| crystal | space group | case | functional | remark | result |
|---|---|---|---|---|---|
| diamond-cubic Ge | Fd-3m | interstitial H, in its lowest form at each charge | hybrid DFT (HSE06) | - | lowest principal elastic dipole moment at charge -1 and EF = Ev (positive sign: defect expands the lattice) 1.9 eV; middle eigenvalue of the elastic dipole tensor, charge state -1, EF at the valence band maximum (positive for lattice expansion) 1.9 eV; highest principal component of the elastic dipole tensor, P_max (charge state -1, Fermi level at the valence band maximum, positive for expansion of the host) 2.2 eV |
| substrate-free Hf₀.₅Zr₀.₅O₂ film 4 cation layers thick, cut parallel to the (001) plane of the tetragonal P42/nmc crystal | - | indexed on a 3.6 × 3.6 × 5.2 Å cell, Hf and Zr in alternate planes, in-plane lattice relaxed, with areas as cut, bare | one-shot HSE06 on r2SCAN+rVV10 orbitals and geometries | not checked against measurements; the film left that phase as it relaxed, and what it became depends on the search | slab energy in excess of the bulk crystal divided by the total area of both surfaces 0.770 J/m^2; energy difference E − Em (m: bulk monoclinic P21/c phase) 433.6 meV per cation |
| bixbyite In₂O₃ | - | Ge_In-N_O, charge 0, C1 symmetry, local vibrational mode: the only one | DFT (r2SCAN) | - | fraction of the mode's kinetic energy localized on the defect's N atom 0.80; squared amplitude of the normalised mass-weighted eigenvector on one O atom at a distance of 2.68 Å from the defect N 0.06; vibration angle of the defect's N atom from a ⟨110⟩ direction 8 ° |
| adsorbate-free W (110) facet | - | O atom (in CO; bonded to C) of reacted tricarbonyl(2,3-dimethylbutadiene)ruthenium (split into C8H10O2Ru (on W) and CO (on W)), coverage 0.88 per nm² | RPBE ΔSCF on r2SCAN+rVV10 geometries | not checked against measurements; other products may be lower | O 1s XPS chemical shift with respect to O bound to C in gas-phase Ru(DMBD)(CO)₃, aligned to the vacuum level by adding the adsorbate-free surface's work function -3.28 eV |
| As_N substitutional defect at the 180° DW on (112̄0) in wz-AlN | - | the armchair inversion boundary, charge 0, one defect per 107 Å² of wall, wall moving held flat | LDA on r2SCAN+rVV10 geometries | not checked against measurements | domain-wall step barrier through the defect, easier direction 1.688 eV; barrier to the wall stepping through the defect in the less favorable direction 1.688 eV; maximum cumulative energy rise as the domain wall passes the defect, easier direction 2.119 eV; overall energy barrier for the domain wall to pass the defect, harder direction 2.119 eV; energy barrier for moving the defect-free domain wall over the same wall area 1.946 eV |
| SrF₂ (111) surface | - | reaction Sr(CH3)2* → Sr vacancy + Sr(CH3)2(g) at a top Sr atom (originally bonded to 7 F), 1.29 nm² cell | r2SCAN+rVV10 | not checked against measurements | etch product desorption energy 6.02 eV |
| 4H-SiC | - | P_Si-Cᵢ, 4H polytype, charge 0, spin 1/2, on the hexagonal site of Si, about Cs symmetry, nucleus: C with 1 P at 1.80 Å and 3 Si at 1.88 to 1.93 Å, 2.84 Å from the atom with the most spin, mean of 2 alike | hybrid DFT (HSE06) | - | smallest-magnitude principal component of the carbon-13 HFC tensor 29.1 MHz; intermediate-magnitude principal value of the ¹³C hyperfine tensor 29.4 MHz; largest-magnitude principal value of the ¹³C hyperfine tensor 38.1 MHz; core-polarization correction to the ¹³C Fermi-contact hyperfine coupling -2.17 MHz |
| low-cristobalite SiO₂(101) (single-silanol coverage: 4.9 nm⁻²) | - | band of the O-H stretch of OH bonded to Hf (one mode per cell) at the reacting site after the step Hf-O-H* + ZrCl4 → Hf-O-ZrCl3* + HCl (earlier: HfCl4 binds at O-H and loses Cl as HCl, then H2O replaces the grafted group's Cl with OH, releasing HCl (three times)), 1.6 nm² cell | DFT-PBEsol | the product may have lower forms | average length of the stretching bonds 0.969 Å |